I in place of one Ru atom 2.1 Å below the Ru(0001) surface by rev-vdW-DF2 -> height h of I above the top atoms of the bare surface -2.00 Å, off-site displacement of I 0.06 Å, nearest-neighbor I–Ru distance 2.66 Å, Bader charge of the iodine atom 0.19 e, maximal displacement magnitude among host atoms 0.13 Å
amorphous Ga-Zn oxide (Ga:Zn = 1:5), O atom (bonded to 4 Zn at 1.95 to 2.06 Å), defect-free, quenched sample 2 by HSE06 on r²SCAN geometries (remark: such values missed their lab check; a learned potential made the glass) -> ¹⁷O quadrupolar coupling constant C_Q 1.58 MHz
the reaction CH3O* → CH3* + O* on Al/Rh-terminated RhAl(110) by r²SCAN+rVV10//rev-vdW-DF2 (remark: the same calculation in rev-vdW-DF2 missed its lab check) -> reaction barrier measured from the adsorbed reactant 1.36 eV
low-density non-crystalline InGaZnO4 (mass density 5.53 g/cm³), In atom (bonded to 5 O; 3.72 Å from the defect) at interstitial H (charge -1; as H on metal; nearest metals In at 1.9 Å, In at 2.0 Å, In at 3.6 Å, In at 3.7 Å and In at 3.7 Å) by r2SCAN (remark: such values missed their lab check, which had only other elements; a learned potential made the glass; usually not the lowest form at this charge) -> C_Q(¹¹⁵In) -277 MHz, EFG asymmetry parameter η 0.59
substrate-free ultrathin film of anatase-type TiO2 (parent space group I41/amd, (101) orientation, 4 cation layers), (2×1) cell, 1 NH3(ads)/39 Å² on each side by r²SCAN+rVV10 (remark: not checked against measurements; these methods wrongly put other TiO2 phases below rutile) -> energy with respect to bulk rutile (P42/mnm) and gas-phase NH3 at 0 K 100.4 meV per cation, parent-crystal energy referenced to the bulk P42/mnm rutile phase -4.3 meV per cation
electron-impact ion-pair formation from gas-phase TeOF2 giving TeF2⁺ and O⁻ by r²SCAN-D4//ωB97X-D3(BJ) (remark: not checked against measurements) -> Eth (thermochemical, 0 K) 12.18 eV
hydrogen interstitial near the heterointerface of an amorphous Al2O3 film on amorphous In3GaZn2O8, 6.8 Å from interface 2 in a-In3GaZn2O8, bonded to 1 O for q = +1 and to 1 In + 1 Zn for q = -1 by HSE06 (remark: one site in one model) -> total spin moment in charge state +1 0.00 Bohr magnetons, nearest-neighbor distance of the H atom, to O, charge state +1 0.994 Å, Q(H) from IAO analysis, charge state +1 0.36 e
substrate-free Hf0.5Zr0.5O2 film 12 cation layers thick, cut parallel to the (010) plane of the monoclinic P21/c crystal, plane-by-plane Hf/Zr ordering, uncovered surfaces by one-shot HSE06 on r²SCAN+rVV10 orbitals and geometries (remark: this method missed its lab check; the k-mesh can miss a band edge) -> bulk-referenced IP of the surface with the higher vacuum energy 8.91 eV, depth of the bulk valence band maximum below the lower of the two surface vacuum levels 8.83 eV
gaseous GaH3(PH3) by PBE0-D3(BJ) -> Ga-H bond distance, center to ligand 1.561 Å, Ga-P bond distance, center to ligand 2.522 Å, partial charge on the central Ga from IAO population analysis 0.15 e, central-atom Ga charge from Bader charge analysis 1.10 e
aqueous conversion of [SbCl2(OH)(H2O)] (seesaw, singlet) to [SbCl2(OH)] (trigonal pyramidal, singlet), water in the balanced reaction taken as liquid by PBE0-D3(BJ)/SMD//B3LYP-D4 with no outer waters (remark: not checked against measurements) -> standard Gibbs energy change (ΔG°, 25 °C) -3.3 kJ mol⁻¹
gas-phase reaction La(iBu)3 → La(iBu)2 + iBu by a collision-limit estimate on ωB97M(2)//PBE0-D3(BJ) (remark: not checked against measurements) -> upper-limit estimate of log10(k∞ / s⁻¹) at T = 200 °C -9.7, upper-limit estimate of log10(k∞ / s⁻¹) at T = 300 °C -4.2, upper-limit estimate of log10(k∞ / s⁻¹) at T = 400 °C -0.4
As DB (AsGaIn back-bonded) near Al2O3/In0.5Ga0.5As(001) with As termination, 1.4 Å into the In0.5Ga0.5As from interface 2, the lower As-terminated (001) face of In0.5Ga0.5As against Al2O3, total charge 0, reaction: among the atoms of As• + HF, a step that breaks As-H and forms As-H by HSE06 (remark: one path at one site in one model; a more direct path may be much lower; the dangling bond's spin starts on another atom; more than one step, with one saddle converged; the products have a lower arrangement; not checked against measurements) -> activation energy of the reverse reaction 2.17 eV
reaction Ti(N(CH3)2)(NH)* → Ti(HN(CH3)2)N* on N/Ti-terminated TiN(100) by rev-vdW-DF2 -> length of the breaking N-H bond in the transition state 1.33 Å, length of the forming N-H bond in the transition state 1.40 Å, imaginary frequency of the transition state (magnitude, rigid slab) 1497 cm^-1, q_Bader(ads) at the TS -0.12 e, zero-point energy correction to the forward activation energy -0.08 eV
wurtzite-phase Al0.67Sc0.33N(0001) layer between two tantalum (111) contacts held at the same potential, 8 cation planes thick, ordered alloy with zigzag chains of the rarer cation, bcc Ta strained to fit the film, single domain by r²SCAN+rVV10 (remark: not checked against measurements; the electrode is strained by up to 5.3%; an electrode reconstructed; an interface reacted) -> Ez in the film (+z along the out-of-plane polarization) -2.7 MV/cm
4H-SiC (P63mc), native carbon interstitial complexed with a carbon-on-silicon antisite, 4H polytype, charge +1, Cs symmetry, local vibrational mode: the 6th highest of 7, mostly of atoms other than the defect's C and C, in a phonon gap by r2SCAN (remark: its lab check passed, but had no case like this) -> harmonic wavenumber ν̃ 712 cm^-1
cubic NiAl (Pm-3m), self-supporting film (orientation (110), thickness 1.21 nm), 6 atomic layers thick, top surface covered by an ordered oxygen overlayer at 8.6 atoms nm⁻² by RPBE on rescaled r²SCAN geometries (remark: not checked against measurements) -> adsorption energy per O atom relative to ½ O2 (negative = bound, no ZPE) -3.14 eV
β-Ga2O3, vacancy on the gallium sublattice complexed with germanium replacing gallium, charge -1, spin 1/2, on the Ga site with 4 O at a mean 1.84 Å and the Ga site with 4 O at a mean 1.84 Å, about Cs symmetry, nucleus: Ga with 4 O at 1.84 Å, 4.23 Å from the atom with the most spin by HSE06 (remark: this charge is never the stable one; the isotropic part lacks core polarization) -> A_iso(⁶⁹Ga) 5.96 MHz, axial hyperfine coupling constant b of ⁶⁹Ga (with A∥ = a + 2b) 3.24 MHz
hydroxylated α-Al2O3(0001), with 15.3 bridging OH per nm², reaction O-H* + O-GaEt2* → (O)2GaEt* + C2H6 (later ligand exchange; following O-H* + GaEt3 → O-GaEt2* + C2H6; the grafted Ga is bonded to one O and one OH of the surface), 1.37 nm² cell by transition-state theory on RPBE//r²SCAN+rVV10 (remark: r2SCAN+rVV10 missed its lab check on barriers) -> log10 of the rate constant in s⁻¹ at 100 °C 0.4, log10 of the rate constant in s⁻¹ at 200 °C 3.0, log10 of the rate constant in s⁻¹ at 300 °C 4.7, log10 of the rate constant in s⁻¹ at 400 °C 5.9
rutile MgF2, boron replacing magnesium by HSE06 (remark: the host's gap may be too narrow; this method missed its lab check) -> (1+/0) defect level above the top of the valence band 7.70 eV, (1+/0) defect level below the bottom of the conduction band 1.77 eV, (0/1-) defect level above the top of the valence band 8.16 eV, (0/1-) defect level below the bottom of the conduction band 1.31 eV
SiO2(101) (α-cristobalite, single SiOH: 4.9 nm⁻²), surface O atom (bonded to Si, and to Ru of the adsorbate; 0.3 Å below the adsorbate-free surface's top heavy atom) beside the adsorbed product of the step O-H* + Ru(EtCp)(dmpd) → O-Ru(dmpd)* + EtCpH (dmpd = 2,4-dimethylpentadienyl), areal coverage of 0.61 per square nanometer by PBEsol ΔSCF on r²SCAN+rVV10 geometries (remark: its lab check passed, but had no case like this; the product may have lower forms) -> BE(O 1s) relative to E_vac of the surface prior to adsorption (single-line experimental calibration) 535.86 eV, O 1s binding energy shift relative to the substrate peak -2.08 eV
(La, W) co-doped monoclinic HfO2 (P21/c) with 12.5% La and 6.25% W on the cation sites, fully relaxed, single Hf26La4W2O64 SQS by HSE06 (remark: not checked against measurements; the monoclinic phase is strongly distorted) -> one third of the trace of the optical dielectric tensor 4.29
AlMe3 adsorbed on GaAs(110), with one OH on each top Ga and one H on each top As, molecular adsorption, coverage 0.74 nm⁻² by HSE06-D3//r²SCAN+rVV10 (remark: not checked against measurements; the surface is metastable, as it has a lower form; at best metastable, as a reacted form is lower in r2SCAN+rVV10) -> adsorption energy referenced to half a gas-phase Al2Me6 dimer -1.08 eV
diamond cubic Si (Fd-3m), In on Si's site next to a vacancy of Si, charge -2, spin 1/2, about C2h symmetry, nucleus: Si with 4 Si at 2.35 to 2.36 Å, 3.92 Å from the atom with the most spin, mean of 4 alike by HSE06 (remark: rough, as it's sensitive to the k-mesh; the isotropic part lacks core polarization) -> ²⁹Si A-tensor principal component of least magnitude -6.26 MHz, median-magnitude eigenvalue of A(²⁹Si) -6.49 MHz, silicon-29 hyperfine interaction along the principal axis of strongest coupling -12.6 MHz
the aqueous cleavage of the Si-Si bond of SiH(OH)2-SiH3 (a cluster model of silicon) by HF2⁻, 3 further explicit waters, etchant at 1 mol/L, associative path by r²SCAN-D4/SMD//B3LYP-D4 (remark: this method missed its lab check) -> complexation free energy at 25 °C (reactant complex minus separated reactants) 1.4 kJ mol⁻¹, ΔG of TS1 for Si-F bond formation at 25 °C with respect to the separate reactants 42.5 kJ mol⁻¹, ΔG(INT1, adduct) at 25 °C relative to separated reactants 26.3 kJ mol⁻¹, free energy of the second transition state (Si–Si bond breaking) with respect to the isolated reactants at 25 °C 49.0 kJ mol⁻¹, relative Gibbs energy ΔG of INT2 (bond cleaved, incoming group bound to the central atom, 25 °C, separated reactants as zero) 21.1 kJ mol⁻¹, ΔG(TS3, H transfer) vs. separated reactants at 25 °C 19.1 kJ mol⁻¹
F2 adsorbed on bare Ti(0001), coverage 0.84 per nm², reacted: split into 2 × F (on Ti), 1 F-F bond opened by rev-vdW-DF2 (remark: the same calculation in r2SCAN+rVV10 missed its lab check; the program warned about an electronic state) -> reactive adsorption energy from the gas (negative if exothermic) -11.11 eV
gas-phase reaction MoCl2(NH2)3 → MoCl2(NH2)2 + NH2 by PBE0-D3(BJ) (remark: not checked against measurements) -> bond dissociation enthalpy (BDE) at 298 K 261.3 kJ mol⁻¹, entropy change of the reaction at 298 K and 1 bar 189 J/(mol K)
splitting of a free CoClBr2 molecule into neutral CoBr2 and Cl fragments by CCSD(T)//ωB97X-D3(BJ) (remark: not checked against measurements; some of this molecule's thresholds have a large triples correction) -> bond cleavage energy at 0 K 1.90 eV
diffusion of the Al vacancy along the coincidence interface of Al-terminated θ-CuAl2(001) with O-terminated α-quartz SiO2(0001), domain-matched at 3:5 surface unit cells, 15° twist, SiO2 carrying strains of 3.5% and -0.4% by RPBE (remark: the same calculation in r2SCAN missed its lab check; an idealized interface; may depend on the cell's width) -> barrier height for diffusive migration along [010] 1.15 eV, barrier height for diffusive migration along [-100] 1.15 eV, minimum migration barrier over directions, relative to the bulk value 0.64 eV, migration barrier in the easiest direction minus the bulk's, plus the segregation energy -0.82 eV
cubic ZnTe (F-43m), cadmium replacing zinc, charge state q = 0 by r²SCAN + T-matrix and Boltzmann transport (remark: this method missed its lab check; a lower structure may have been missed; this charge state may not be the stable one) -> critical defect concentration for a 10% drop in κL at 300 K 4e+19 per cm³, critical defect concentration for a 50% drop in κL at 300 K 7.3e+20 per cm³
bare RuAl(110), C atom (in C2H6Si; bonded to 3 H and Si; one of 2 alike) of reacted SiMe2Cl2 (split into C2H6Si (on Ru) and 2 × Cl (on Al and Ru)), coverage 1.00 per nm² by RPBE ΔSCF on r²SCAN+rVV10 geometries (remark: its lab check passed, but had no case like this; other products may be lower) -> binding energy of the C 1s photoemission line (zero at the Fermi level, calibrated using one measured line) 283.51 eV
amorphous-phase ZrO2, one Ne atom by PBE0-D3(BJ) on r²SCAN+rVV10 geometries (remark: not checked against measurements; a learned potential made the glass) -> dissolution energy at the most favourable site (referenced to the free gas, negative for binding, 5-cell median) 0.45 eV
cubic C (Fd-3m), substitutional chlorine dopant, charge state +2, 1 unpaired electron, free-carrier scattering neglected, defect concentration 1 × 10²⁰ cm⁻³ by r²SCAN + T-matrix and Boltzmann transport (remark: this method missed its lab check on dopants that give free carriers; leaves out scattering by the defect's spin or reorientation) -> lattice contribution to thermal conductivity at 300 K including boundary scattering with Lb = 20 nm 59.9 W/(m K), lattice contribution to thermal conductivity at 300 K including boundary scattering with Lb = 100 nm 147 W/(m K), lattice contribution to thermal conductivity at 300 K including boundary scattering with Lb = 1000 nm 260 W/(m K)